Relaxed structures from a DFT study of In on Al's site near the interface of amorphous Al2O3 on amorphous InGaZn4O7

They can include metastable forms and reference structures, such as a clean host or a free molecule. Learned potentials proposed many of the starting structures, and made any amorphous part.

A periodic cell (Al51Ga11In12O155Zn44, charge -1, net moment 1 μB), relaxed in HSE06:
273
Lattice="11 0 0 0 11 0 0 0 25.5228" pbc="T T T"
Zn 3.675 4.589 0.021
Zn 0.336 0.94 0.111
O 5.679 4.13 0.131
O 8.412 7.636 0.119
O 2.305 0.402 0.221
Al 3.711 1.41 0.175
Al 10.593 4.426 0.348
Zn 2.141 7.076 0.396
Zn 5.081 8.629 0.392
Ga 6.696 0.498 0.512
In 7.318 5.7 0.537
O 7.038 9.725 0.591
O 3.198 8.863 0.789
Zn 10.173 7.237 0.864
O 2.992 5.708 1.41
Zn 8.647 2.263 1.456
O 5.994 7.179 1.455
O 4.118 1.883 1.815
O 10.395 1.465 1.885
O 6.933 1.353 2.122
O 7.777 4.013 2.064
O 10.853 4.423 2.125
O 0.845 7.549 2.079
In 7.74 8.412 2.118
In 5.772 3.197 2.365
Zn 4.437 6.526 2.441
O 8.943 6.65 2.475
Zn 1.379 5.63 2.575
Zn 2.366 8.891 2.645
Zn 10.739 10.865 2.887
O 9.528 9.345 2.983
Ga 3.08 0.941 3.071
O 1.705 10.655 3.113
Zn 0.33 2.717 3.156
O 4.855 4.863 3.339
In 8.995 4.833 3.615
Zn 10.519 7.713 3.619
O 3.785 7.918 3.656
O 6.961 9.525 3.657
O 2.187 2.424 3.793
Zn 6.352 0.614 3.858
O 4.44 10.987 3.857
O 5.602 2.507 4.413
O 1.947 5.448 4.458
Zn 5.264 8.969 4.469
Ga 8.652 9.974 4.628
O 10.212 3.356 4.696
In 3.412 3.843 4.695
O 10.296 0.113 4.856
Zn 5.752 5.725 4.862
O 0.948 8.364 4.885
O 9.959 6.288 5.065
Zn 2.613 7.274 5.113
O 7.592 5.022 5.233
Zn 1.052 10.315 5.275
O 7.684 0.392 5.368
O 6.369 7.366 5.593
Zn 4.319 0.534 5.727
In 0.377 4.801 5.77
O 8.944 8.612 5.835
Zn 9.455 1.563 5.921
Ga 8.147 6.838 5.932
O 4.664 4.632 6.107
O 2.472 0.254 6.224
In 6.496 3.236 6.192
O 5.063 9.752 6.241
In 10.777 7.94 6.633
O 1.863 3.589 6.685
O 3.282 7.71 6.866
Zn 6.647 10.794 6.929
Zn 1.546 1.67 7.044
O 5.427 1.463 7.068
O 8.223 2.454 7.15
Zn 5.367 8.118 7.244
Zn 2.874 9.6 7.42
O 0.591 6.165 7.451
O 0.807 9.491 7.471
O 10.736 1.48 7.615
O 8.731 6.87 7.761
Zn 4.707 5.111 7.989
O 6.286 4.044 8.206
Zn 2.354 6.795 8.262
Zn 9.718 2.867 8.544
Ga 1.994 3.846 8.544
O 6.778 9.631 8.461
Zn 4.251 1.193 8.591
O 5.611 6.751 8.566
Zn 0.071 10.83 8.641
Zn 7.003 2.346 8.792
O 2.588 2.138 8.936
Zn 7.327 5.63 8.853
Zn 10.269 5.721 8.964
O 3.868 10.311 8.954
In 8.351 8.503 9.133
O 3.145 5.122 9.151
O 0.424 4.014 9.445
O 8.812 4.469 9.364
O 9.528 10.122 9.698
O 2.383 7.736 9.89
O 5.696 1.41 9.954
O 8.572 2.041 10.079
Zn 5.713 10.241 10.092
O 10.468 7.127 10.288
O 1.187 10.97 10.266
O 7.55 7.105 10.438
Zn 5.543 7.29 10.415
In 2.86 9.62 10.698
Ga 8.581 0.37 10.814
In 2.152 1.699 10.994
Ga 8.436 3.679 11.106
Ga 1.104 7.267 11.084
Zn 3.482 5.112 11.23
O 4.773 8.853 11.262
Ga 5.42 2.476 11.405
O 6.62 3.895 11.369
Zn 0.415 4.403 11.397
Zn 10.798 9.976 11.392
O 7.186 10.4 11.372
O 3.724 3.191 11.567
Zn 8.999 6.965 11.736
O 3.474 0.321 11.843
O 9.607 4.933 11.858
O 4.95 6.148 11.959
O 1.715 5.772 12.069
O 1.202 8.821 12.058
O 9.799 0.424 12.173
O 0.734 2.657 12.176
O 9.407 8.659 12.669
Zn 6.48 5.305 12.774
O 8.464 2.634 12.896
Zn 4.732 7.853 12.985
Zn 7.751 9.598 13.024
O 5.631 1.633 13.147
Ga 10.188 1.971 13.123
Al 4.115 0.548 13.435
O 7.997 6.244 13.616
Zn 0.026 8.603 13.7
Zn 9.662 5.29 13.798
O 3.001 7.546 13.876
Zn 4.295 3.276 14.037
Al 2.002 6.08 14.025
Ga 7.112 2.43 14.113
O 6.34 8.343 14.106
Zn 1.56 2.692 14.158
O 2.712 4.435 14.234
O 0.217 6.685 14.225
O 3.187 1.672 14.311
O 6.182 4.074 14.333
O 4.227 9.998 14.348
O 0.178 1.259 14.442
O 10.534 3.748 14.404
O 7.211 10.656 14.61
Al 2.854 8.932 14.938
O 1.243 9.655 14.857
Al 7.561 7.324 14.965
Al 5.795 9.773 15.249
Al 0.36 0.018 15.582
O 7.795 1.902 15.769
O 9.029 7.826 15.838
Al 8.12 0.195 15.984
Al 5.881 4.787 16.043
O 4.329 5.694 15.98
O 1.81 6.017 15.976
Al 0.178 6.718 16.041
O 9.703 10.429 15.967
Al 10.754 3.794 16.115
Al 2.954 4.44 16.135
O 4.59 3.263 16.15
O 6.789 6.391 16.215
O 1.481 3.271 16.264
O 5.321 0.178 16.558
O 10.096 5.437 16.593
O 3.179 8.398 16.569
O 6.388 8.927 16.695
O 7.388 4.178 16.973
O 0.315 8.2 17.039
Al 9.711 8.963 16.961
O 0.869 0.583 17.085
Al 4.841 1.807 17.098
O 9.826 2.91 17.253
Al 3.497 6.498 17.368
Al 1.61 2.03 17.544
Al 7.952 2.551 17.518
Al 8.537 5.387 17.538
O 7.72 0.049 17.728
Al 6.4 7.472 17.772
Al 1.904 8.629 17.802
O 3.283 1.555 17.918
O 3.045 4.74 17.916
Al 6.074 10.264 17.973
O 6.17 2.362 18.197
O 5.016 6.547 18.389
O 7.768 6.628 18.546
O 2.422 7.189 18.592
O 9.43 9.441 18.648
O 2.248 10.031 18.755
O 1.072 2.977 18.927
O 5.912 8.832 19.048
O 8.789 1.909 19.097
Al 10.178 3.11 19.09
O 9.15 4.614 19.107
Al 8.909 0.141 19.225
Al 3.349 0.33 19.183
O 5.102 0.156 19.32
Al 2.486 4.234 19.489
Al 5.747 3.138 19.703
O 3.961 3.191 20.042
O 1.082 5.35 20.03
Al 5.159 5.969 20.044
O 0.697 8.4 19.978
O 6.44 4.741 20.056
Al 8.16 5.681 20.146
Al 9.984 8.563 20.058
O 10.693 0.204 20.231
Al 1.987 6.991 20.291
Al 1.25 10.082 20.348
O 9.259 7.086 20.473
Al 4.962 8.697 20.543
O 3.524 5.674 20.606
O 7.74 10.785 20.561
O 2.476 0.405 20.703
Al 6.096 0.371 20.886
O 10.505 3.051 20.931
O 3.224 8.426 20.909
O 5.874 2.103 21.128
O 5.787 7.211 21.142
Al 0.544 4.403 21.38
Al 10.676 1.412 21.569
O 9.604 9.246 21.672
O 5.244 10.02 21.67
Al 4.199 2.708 21.782
O 2.204 3.822 21.866
O 8.389 5.59 22.019
O 1.738 6.729 22.115
Al 8.999 7.346 22.207
O 1.18 9.768 22.227
Al 8.384 10.453 22.249
Al 2.391 0.255 22.473
O 9.198 1.123 22.481
Al 3.26 5.487 22.469
O 3.888 1.246 22.734
O 4.667 4.167 22.746
Al 2.748 8.251 22.693
O 1.004 1.38 22.775
O 7.571 8.073 22.894
O 6.815 0.348 22.966
O 10.786 4.809 22.955
Al 5.882 7.351 23.008
O 4.097 7.039 23.09
O 7.538 3.405 23.333
Al 8.954 4.599 23.317
O 10.376 7.512 23.334
Al 10.673 9.333 23.367
Al 5.075 10.605 23.417
Al 7.888 1.681 23.526
O 3.276 9.945 23.542
Al 0.784 6.398 23.68
In 1.6 3.171 23.789
Al 6.03 4.291 23.864
O 8.959 9.938 23.912
O 6.458 5.972 24.027
O 2.337 5.244 24.053
O 5.752 8.922 24.121
O 1.777 8.004 24.267
Al 7.686 8.881 24.544
O 3.231 2.86 24.945
O 0.399 10.083 24.856
O 5.101 0.482 25.084
O 9.008 4.753 25.096
Al 2.165 9.73 25.054
O 8.018 1.509 25.25
O 0.132 2.903 25.199
O 0.321 5.984 25.426

A periodic cell (Al103Ga22In23O310Zn88), relaxed in HSE06:
546
Lattice="11 11 0 -11 11 0 0 0 25.5228" pbc="T T T"
Zn 3.684 4.53 0.031
Al 3.619 12.363 0.019
Zn 3.565 15.44 0.024
Zn 0.357 0.961 0.117
O -2.572 18.643 0.132
O -2.44 7.757 0.164
Zn 0.535 12.295 0.167
Al -7.283 12.389 0.191
O 5.517 14.913 0.161
O -5.307 15.106 0.156
Zn 2.231 6.974 0.342
O -8.689 11.382 0.263
Al -0.338 15.506 0.312
Al -0.369 4.526 0.363
Zn -0.483 7.867 0.394
Zn -5.917 8.647 0.371
Zn 5.093 8.624 0.364
Zn 2.18 18.052 0.379
Ga -4.288 11.519 0.511
Ga 6.643 11.478 0.486
In -3.645 16.7 0.531
O -3.959 9.75 0.582
O 7.007 9.707 0.569
In -3.456 5.833 0.654
O 3.204 8.835 0.76
O -7.799 8.851 0.796
Zn -0.801 18.327 0.89
O 3.007 5.65 1.439
O -4.996 7.224 1.417
O 6.007 7.159 1.448
Zn 8.632 13.241 1.423
Zn -2.352 13.326 1.433
O 2.986 16.663 1.399
O 3.963 12.857 1.681
O -0.554 12.548 1.824
O -6.883 12.896 1.827
O -0.608 1.482 1.896
O -3.217 3.95 2.044
O -0.159 4.484 2.149
O 0.854 7.593 2.068
In 7.732 8.418 2.102
In -3.247 8.452 2.109
O 6.855 12.341 2.093
O -4.045 12.38 2.123
O -3.208 15.048 2.085
O -0.12 15.441 2.097
O 0.859 18.573 2.116
In 5.729 14.191 2.242
Zn 4.446 6.528 2.432
In -5.218 14.209 2.353
Zn 4.456 17.532 2.37
O -2.373 6.572 2.543
O -2.036 17.685 2.512
Zn 1.352 5.695 2.557
Zn -8.62 8.906 2.64
Zn 2.354 8.893 2.597
Zn 1.387 16.664 2.576
Zn -0.278 10.886 2.794
Zn 10.744 10.881 2.888
O -1.459 9.349 2.951
O 1.685 10.679 3.024
Ga 3.063 11.952 3.032
O -1.48 20.375 2.953
Zn 0.323 2.758 3.126
O -9.296 10.663 3.139
Ga -7.926 11.953 3.076
Zn 0.351 13.768 3.168
O 4.86 4.868 3.345
O 4.882 15.876 3.283
Zn -0.51 7.685 3.531
In -2.057 4.803 3.619
O -7.2 7.907 3.638
O 3.778 7.926 3.632
O 6.942 9.525 3.632
O -4.034 9.583 3.64
In -1.99 15.869 3.627
Zn -0.493 18.744 3.638
O 2.181 2.447 3.791
O 4.405 11.005 3.837
Zn 6.302 11.633 3.839
O 2.196 13.436 3.792
O -6.569 11.011 3.873
Zn -4.655 11.636 3.864
O 1.943 5.469 4.441
Zn -5.709 8.949 4.448
O -5.352 13.527 4.396
O 5.527 13.543 4.353
O 1.978 16.441 4.447
Zn 5.269 8.944 4.456
Ga -2.348 9.993 4.598
Ga 8.624 9.989 4.591
In 3.472 14.84 4.619
O -0.787 3.371 4.693
In 3.399 3.871 4.663
O -0.767 14.401 4.679
Zn -5.232 5.713 4.815
O -0.717 11.154 4.78
O 0.918 8.374 4.853
O 10.273 11.114 4.858
Zn -5.253 16.712 4.875
O 0.937 19.354 4.913
O -1.042 6.292 5.007
Zn 2.595 7.313 5.087
O -1.013 17.275 5.084
Zn 2.623 18.289 5.097
Zn 1.016 10.318 5.204
O -3.402 16.049 5.24
O -3.414 4.997 5.269
Zn -9.979 10.299 5.29
O 7.648 11.405 5.331
O -3.305 11.396 5.389
O -4.641 7.356 5.558
O 6.338 7.363 5.596
In 0.372 4.816 5.732
Zn 4.258 11.485 5.718
O -2.062 19.592 5.749
O -2.066 8.609 5.777
Zn -6.712 11.47 5.754
In 0.412 15.816 5.758
Ga -2.868 6.842 5.899
Zn 9.433 12.541 5.935
Ga -2.879 17.852 5.93
Zn -1.574 12.52 5.951
O -6.362 15.613 6.1
O 4.651 15.644 6.075
O -5.904 9.728 6.22
O 5.064 9.746 6.209
O -8.561 11.229 6.248
O 2.411 11.224 6.203
In -4.52 14.218 6.196
In 6.454 14.217 6.174
In -0.253 7.929 6.591
In -0.265 18.913 6.645
O 1.817 3.59 6.671
O 1.82 14.575 6.692
O 3.248 7.72 6.851
Zn -4.354 10.785 6.934
Zn 6.622 10.807 6.905
O 3.259 18.718 6.865
O 5.372 12.46 7.018
Zn 1.526 12.654 7.048
Zn 1.533 1.666 7.052
O -5.598 12.45 7.052
O 8.187 13.433 7.137
Zn -5.656 8.111 7.235
O -2.785 13.468 7.153
Zn 5.334 8.142 7.253
O 0.562 6.153 7.41
Zn 2.786 9.587 7.44
O 0.746 9.466 7.475
Zn -8.2 9.578 7.47
O 0.582 17.146 7.454
O 0.748 20.474 7.48
O -0.284 1.48 7.612
O -0.292 12.46 7.606
O -2.261 6.893 7.725
O -2.247 17.928 7.745
Zn 4.695 5.112 7.985
Zn 4.69 16.109 7.965
Zn 2.327 6.786 8.239
O 6.263 15.037 8.181
O -4.723 15.052 8.189
Zn 2.344 17.783 8.259
O 6.761 9.639 8.438
Ga 1.976 3.841 8.531
O -5.396 6.744 8.549
O 5.607 6.754 8.549
O -4.221 9.628 8.468
Ga 1.98 14.832 8.543
Zn -1.297 2.858 8.552
Zn 0.044 10.818 8.65
Zn -6.756 12.185 8.595
Zn 4.241 12.182 8.579
Zn -1.283 13.857 8.561
Zn 0.054 21.835 8.653
Zn -3.689 5.623 8.839
Zn -4 13.368 8.81
Zn 6.997 13.363 8.798
O -7.148 10.303 8.948
O 3.841 10.3 8.925
O -8.431 13.131 8.91
O 2.565 13.115 8.904
Zn -3.68 16.636 8.86
Zn -0.751 5.721 8.955
Zn -0.735 16.716 8.985
O 3.123 5.125 9.12
In -2.649 8.498 9.145
O 3.131 16.115 9.126
In 8.325 8.527 9.16
O -2.207 4.464 9.344
O 0.404 4.021 9.424
O 0.406 14.997 9.44
O -2.201 15.472 9.353
O -1.491 10.125 9.706
O 9.517 10.132 9.696
O 2.352 7.741 9.856
O -5.308 12.41 9.947
O 5.689 12.404 9.933
O 2.367 18.744 9.873
Zn -5.288 10.235 10.101
Zn 5.699 10.243 10.088
O -2.434 13.043 10.083
O 8.56 13.044 10.077
O -0.553 7.132 10.264
O -9.816 10.968 10.263
O 1.176 10.964 10.257
O -0.536 18.128 10.289
O -3.456 7.086 10.419
Zn -5.464 7.276 10.409
Zn 5.53 7.278 10.408
O -3.456 18.096 10.425
In -8.141 9.615 10.712
In 2.849 9.611 10.69
Ga -2.431 11.373 10.83
Ga 8.574 11.376 10.821
In -8.85 12.693 10.993
In 2.145 12.689 10.983
Ga -2.575 3.678 11.111
Ga 1.086 7.265 11.064
Ga -2.571 14.678 11.115
Ga 1.102 18.268 11.084
Zn 3.468 5.106 11.242
O 4.763 8.846 11.24
Zn 3.481 16.102 11.239
O -6.228 8.841 11.257
O 7.192 10.37 11.348
Zn 0.407 4.401 11.391
Zn -0.211 9.978 11.405
O -3.823 10.398 11.386
Ga -5.591 13.47 11.409
Ga 5.406 13.475 11.391
O -4.391 14.893 11.359
O 6.607 14.896 11.357
Zn 0.414 15.398 11.403
Zn -0.207 20.978 11.409
O -7.291 14.184 11.514
O 3.705 14.178 11.495
Zn -2.016 6.956 11.739
Zn -2.008 17.963 11.742
O -1.401 4.934 11.848
O -7.519 11.318 11.842
O 3.482 11.313 11.816
O -1.395 15.931 11.85
O 4.943 6.145 11.949
O 1.704 5.775 12.05
O -6.049 6.142 11.955
O 1.196 8.813 12.044
O 1.717 16.768 12.056
O 1.207 19.821 12.057
O 0.731 2.66 12.163
O -1.204 11.431 12.177
O 9.796 11.435 12.171
O 0.734 13.652 12.165
O -1.595 8.653 12.655
O -1.584 19.666 12.655
Zn -4.527 5.295 12.787
Zn -4.531 16.3 12.776
O -2.541 2.633 12.886
O -2.539 13.639 12.895
Zn -6.265 7.847 12.993
Zn 4.734 7.857 12.98
Zn -3.252 9.586 13.038
Zn 7.753 9.596 13.023
Ga -0.81 1.98 13.132
O -5.37 12.633 13.146
O 5.63 12.635 13.127
Ga -0.811 12.979 13.13
Al -6.884 11.537 13.441
Al 4.119 11.54 13.412
O -3.001 6.239 13.622
O -3.002 17.244 13.6
Zn 0.022 8.584 13.694
Zn 0.028 19.597 13.706
Zn -1.335 5.284 13.801
Zn -1.337 16.287 13.799
O 3.005 7.545 13.874
O 3.006 18.535 13.885
Al 2.004 6.083 14.037
Al 2.008 17.068 14.029
O -4.659 8.325 14.121
O 6.348 8.347 14.091
Ga -3.887 13.43 14.119
Ga 7.117 13.417 14.114
Zn -6.698 14.268 14.084
Zn 4.314 14.252 14.086
Zn 1.564 2.69 14.163
O 2.712 4.437 14.232
O 0.217 6.674 14.232
Zn 1.57 13.691 14.151
O 2.737 15.429 14.227
O 0.223 17.677 14.216
O 4.233 9.995 14.331
O -7.808 12.67 14.306
O 3.189 12.662 14.285
O -4.818 15.074 14.336
O 6.189 15.064 14.344
O 0.198 1.241 14.423
O -0.478 3.727 14.399
O -6.775 9.986 14.36
O 0.188 12.259 14.435
O -0.459 14.742 14.394
O -3.786 10.635 14.624
O 7.211 10.666 14.598
O 1.239 9.642 14.834
Al 2.857 8.937 14.932
O 1.245 20.637 14.869
Al -3.43 7.314 14.985
Al -8.144 8.911 14.964
Al -3.436 18.323 14.957
Al 5.797 9.778 15.244
Al -5.208 9.76 15.266
Al -10.633 11.012 15.582
Al 0.366 11.007 15.563
O -3.2 12.895 15.769
O 7.798 12.897 15.768
O -1.959 18.818 15.821
O -1.96 7.835 15.852
O 4.325 5.697 15.989
O 1.816 6.032 15.987
O -1.287 10.432 15.968
O 9.708 10.419 15.959
Al -2.876 11.188 15.991
Al 8.125 11.189 15.979
O 4.35 16.689 16.009
O 1.806 16.987 15.969
Al 0.182 17.706 16.035
Al -0.254 3.784 16.115
Al 2.948 4.45 16.147
Al 0.176 6.723 16.057
Al -0.233 14.783 16.11
Al 2.958 15.441 16.141
Al -5.118 15.793 16.051
Al 5.895 15.769 16.063
O -4.172 6.367 16.247
O 4.59 14.245 16.162
O -6.405 14.261 16.163
O -4.219 17.397 16.202
O 1.481 3.275 16.262
O 1.495 14.255 16.26
O -0.91 5.429 16.585
O -7.828 8.364 16.596
O 3.187 8.438 16.574
O -5.663 11.165 16.56
O 5.319 11.174 16.557
O -0.898 16.423 16.58
O -4.644 8.895 16.715
O 6.406 8.931 16.681
O -3.617 4.151 16.992
Al -1.274 8.975 16.976
O -3.601 15.181 16.966
Al -1.28 19.951 16.953
O 0.329 8.209 17.06
O 0.911 11.543 17.064
O -10.128 11.582 17.084
Al -6.149 12.794 17.101
Al 4.835 12.793 17.122
O 0.317 19.173 17.054
O -1.169 2.887 17.249
O -1.154 13.897 17.249
Al 3.491 6.506 17.383
Al 3.529 17.488 17.407
Al 1.614 2.029 17.542
Al -2.475 5.378 17.535
Al 1.616 13.004 17.534
Al 7.951 13.528 17.534
Al -3.034 13.558 17.514
Al -2.441 16.373 17.541
O -3.263 11.009 17.733
O 7.723 11.056 17.725
Al -4.587 7.459 17.814
Al 6.415 7.472 17.759
Al 1.923 8.68 17.807
Al 1.898 19.592 17.842
O 3.044 4.752 17.925
O -7.713 12.542 17.909
O 3.067 15.722 17.926
Al -4.915 10.243 17.982
Al 6.076 10.265 17.968
O 3.283 12.548 17.956
O 6.155 13.348 18.224
O -4.816 13.351 18.188
O -5.972 6.544 18.446
O 5.021 6.56 18.386
O -3.219 17.618 18.536
O -3.223 6.609 18.578
O 2.42 7.23 18.605
O 2.435 18.154 18.628
O -1.557 20.435 18.64
O -1.527 9.439 18.675
O -8.75 10.012 18.766
O 2.213 10.05 18.833
O 1.084 2.972 18.93
O 1.084 13.951 18.922
O 5.942 8.831 19.035
Al -0.812 3.094 19.085
O -1.846 4.588 19.096
O -5.041 8.823 19.094
O -2.213 12.913 19.085
O 8.796 12.899 19.104
Al -0.809 14.093 19.106
O -1.829 15.603 19.102
Al 8.921 11.134 19.223
Al -2.066 11.151 19.239
Al -7.653 11.319 19.177
O -5.897 11.144 19.303
O 5.087 11.141 19.334
Al 3.328 11.346 19.254
Al 2.509 4.226 19.5
Al 2.486 15.189 19.472
Al -5.237 14.122 19.696
Al 5.725 14.119 19.732
O 1.1 5.35 20.028
Al 5.186 5.953 20.027
O -7.024 14.152 20.041
O -4.541 15.722 20.039
O 0.724 19.386 19.994
Al -0.994 19.548 20.042
O -4.562 4.713 20.078
Al -5.827 5.951 20.104
O 0.711 8.426 20.135
Al -1.013 8.518 20.073
O 3.929 14.152 20.115
O 1.133 16.294 20.084
Al -2.822 16.67 20.139
Al -2.827 5.635 20.154
O 10.696 11.203 20.228
Al 2 6.994 20.302
O -0.329 11.259 20.262
Al 2.031 17.954 20.334
Al -9.757 10.086 20.354
Al 1.18 10.149 20.416
O -1.692 7.015 20.482
Al 5.005 8.675 20.528
O -1.701 18.062 20.454
O 3.561 5.628 20.588
Al -5.99 8.667 20.589
O -3.248 10.816 20.56
O 7.748 10.784 20.555
O -8.517 11.4 20.704
O 3.548 16.631 20.67
Al -4.902 11.36 20.847
O 2.442 11.429 20.786
O -0.485 3.043 20.93
O 3.277 8.379 20.947
Al 6.105 11.357 20.879
O -0.471 14.043 20.945
O -7.726 8.38 20.961
O 5.838 7.19 21.123
O -5.101 13.084 21.12
O -5.186 7.182 21.217
O 5.88 13.085 21.154
Al 0.554 4.394 21.369
Al 0.567 15.372 21.439
Al -0.315 1.407 21.571
O -1.4 20.232 21.65
O -1.481 9.197 21.66
O -5.724 10.024 21.671
O 5.279 9.99 21.654
Al -0.253 12.437 21.659
Al -6.766 13.655 21.774
O 2.216 3.805 21.86
Al 4.228 13.675 21.858
O -2.621 5.549 22.031
O -2.608 16.589 22.007
O 1.814 6.666 22.109
O 2.182 14.785 22.063
Al -1.996 7.304 22.206
Al 8.395 10.448 22.237
Al -2.595 10.501 22.23
O 1.772 17.7 22.154
Al -1.965 18.342 22.183
O 1.16 20.8 22.229
Al 3.292 5.386 22.447
O 0.955 10.066 22.358
Al -8.605 11.235 22.473
O -1.758 12.136 22.521
O 9.205 12.119 22.485
Al 3.257 16.418 22.534
Al 2.347 11.33 22.574
Al 2.946 8.103 22.714
Al -8.185 8.194 22.738
O -7.084 12.201 22.732
O 1.013 1.379 22.789
O 3.943 12.178 22.778
O -6.305 15.101 22.754
O 4.693 15.132 22.824
O 7.61 8.039 22.902
O 1.07 12.622 22.915
O -0.195 4.793 22.957
Al 5.962 7.284 22.989
O -3.395 7.947 23.012
O 6.822 11.322 22.975
O -4.156 11.352 22.994
O -0.227 15.837 22.967
O 4.207 6.887 23.091
Al -5.089 7.273 23.101
O -6.88 6.954 23.181
Al -2.044 4.581 23.338
O -0.577 7.487 23.289
O -3.442 14.397 23.341
Al -2.047 15.61 23.318
O -0.604 18.527 23.32
Al -0.387 9.31 23.367
Al -5.911 10.617 23.409
Al 5.06 10.569 23.378
O 7.547 14.387 23.401
Al -0.316 20.343 23.358
O -7.714 9.924 23.55
O 3.255 9.858 23.474
Al -3.087 12.683 23.539
Al 7.888 12.658 23.53
Al 0.832 6.361 23.644
Al 0.772 17.396 23.68
In 1.593 3.16 23.794
Al 1.646 14.273 23.767
O 8.97 9.931 23.902
O -2.037 9.957 23.895
Al -4.953 15.253 23.88
Al 6.034 15.244 23.993
O -4.464 16.919 24.038
O 2.373 5.194 24.061
O -5.236 8.92 24.109
O 5.755 8.871 24.087
O 2.251 16.137 24.093
O -4.526 5.918 24.21
O 1.921 7.884 24.202
O 1.801 18.996 24.273
Al 7.696 8.874 24.529
Al -3.299 8.899 24.555
O 3.009 13.769 24.774
O -7.76 13.817 24.93
O 0.404 21.084 24.867
Al 2.119 9.577 24.991
O -1.949 4.781 25.107
O 0.295 9.542 25.082
Al -8.832 9.72 25.058
O 5.044 11.411 25.071
O -5.888 11.481 25.096
O 0.367 14.116 25.057
O -1.959 15.724 25.112
O 0.17 2.961 25.263
O -2.95 12.528 25.264
O 8.005 12.458 25.254
O 0.36 6.074 25.41
O 0.316 17.086 25.441
O 2.181 11.326 25.478
